{"compound": "4H-SiC", "space_group": "P63mc", "system": "Al on Si's site next to Al on Si's site, in its lowest form at each charge", "method": "r²SCAN", "remark": "the pair may not be bound; its two charges lie on unlike sites or axes; not checked against measurements", "ε(-2/-1) − Ev [eV]": 0.66, "pressure coefficient of ε(-1/-2) − EV [meV/GPa]": 2, "d[EC − ε(-1/-2)]/dP [meV/GPa]": 0}
{"compound": "ordered Hf0.5Zr0.5O2", "space_group": "Pc, monoclinic", "system": "Ga on the Hf site neighboring W on the Hf site, ordered alloy, ground-state structure in each charge state", "method": "DD-r2SCAN", "remark": "not checked against measurements", "ε(-1/0) − Ev [eV]": 4.10, "pressure coefficient of ε(0/-1) − EV [meV/GPa]": 14, "d[EC − ε(0/-1)]/dP [meV/GPa]": 0}
{"compound": "aluminum adatom on a single layer of GaTe in vacuum, with no substrate", "method": "HSE", "remark": "depends on the cell's size; the same atoms are lower as another defect; such values missed their lab check", "ε(-1/0) − Ev [eV]": 2.28, "Ec − ε(-1/0) [eV]": -0.11, "absolute (0/-1) transition level (vacuum level = 0) [eV]": -3.45}
{"compound": "ordered Ga0.25Al0.75P", "space_group": "P-43m, cubic", "system": "Ag on the Al site, ordered alloy", "method": "HSE", "remark": "less sure for a partly filled d or f shell", "ε(0/+1) − Ev [eV]": 0.20, "Ec − ε(0/+1) [eV]": 2.11, "ε(-1/0) − Ev [eV]": 0.79, "Ec − ε(-1/0) [eV]": 1.52, "ε(-2/-1) − Ev [eV]": 1.20, "Ec − ε(-2/-1) [eV]": 1.11}
{"compound": "wurtzite gallium mononitride", "space_group": "P63mc, hexagonal", "system": "B on the Ga site neighboring In on the Ga site, charge-state-specific ground-state geometry", "method": "HSE", "remark": "not checked against measurements", "ε(0/+1) − Ev [eV]": 0.13, "pressure coefficient of ε(+1/0) − EV [meV/GPa]": -46, "d[EC − ε(+1/0)]/dP [meV/GPa]": 84}
{"compound": "wurtzite ZnO", "space_group": "P63mc", "system": "Li on Zn's site next to Na on Zn's site, in its lowest form at each charge", "method": "HSE", "remark": "the pair may not be bound; its two charges lie on unlike sites or axes; not checked against measurements", "ε(-2/-1) − Ev [eV]": 1.09, "pressure coefficient of ε(-1/-2) − EV [meV/GPa]": -7, "d[EC − ε(-1/-2)]/dP [meV/GPa]": 23}
{"compound": "tetragonal strontium titanium trioxide", "space_group": "I4/mcm, tetragonal", "system": "Cu on the Ti site, net magnetization 2 μB (q = -1), 1 μB (q = -2)", "method": "HSE", "remark": "depends on the cell's size; may include a distortion of the host itself", "ε(-2/-1) − Ev [eV]": 1.24, "Ec − ε(-2/-1) [eV]": 2.11}
{"compound": "zinc-blende gallium monoarsenide", "space_group": "F-43m, cubic", "system": "Bi on the Ga site, net magnetization 1 μB (q = +1), 0 μB (q = 0)", "method": "DD-r2SCAN", "ε(0/+1) − Ev [eV]": 0.76, "Ec − ε(0/+1) [eV]": 0.59}
{"compound": "ordered AlSb0.75As0.25", "space_group": "P-43m, cubic", "system": "Rh on the Al site, ordered alloy", "method": "r2SCAN+rVV10 with HSE06 band edges", "remark": "spin-orbit coupling matters here, and is left out; less sure for a partly filled d or f shell; a lower state may be missing", "ε(0/+1) − Ev [eV]": 0.49, "Ec − ε(0/+1) [eV]": 0.93, "ε(-1/0) − Ev [eV]": 1.06, "Ec − ε(-1/0) [eV]": 0.37}
{"compound": "alpha-Al2O3", "space_group": "R-3c", "system": "Y on Al's site next to Zr on Al's site, in its lowest form at each charge", "method": "DD-r2SCAN", "remark": "its two charges lie on unlike sites or axes; not checked against measurements", "ε(-1/0) − Ev [eV]": 8.16, "pressure coefficient of ε(0/-1) − EV [meV/GPa]": 21, "d[EC − ε(0/-1)]/dP [meV/GPa]": 29}
{"compound": "ordered Mg0.75Cd0.25Te", "space_group": "P-43m, cubic", "system": "Ti interstitial, ordered alloy", "method": "DD-RSH-CAM", "remark": "a lower state may be missing; spin-orbit coupling matters here, and is left out; less sure for a partly filled d or f shell; this method missed its lab check", "ε(+1/+2) − Ev [eV]": 2.02, "Ec − ε(+1/+2) [eV]": 1.33, "ε(0/+1) − Ev [eV]": 3.08, "Ec − ε(0/+1) [eV]": 0.27}
{"compound": "m-zirconium(IV) oxide", "system": "C on the O site neighboring Sr on the Zr site, charge-state-specific ground-state geometry", "method": "HSE", "remark": "its two charges lie on unlike sites or axes; not checked against measurements", "ε(-1/0) − Ev [eV]": 3.34, "pressure coefficient of ε(0/-1) − EV [meV/GPa]": 14, "d[EC − ε(0/-1)]/dP [meV/GPa]": -17}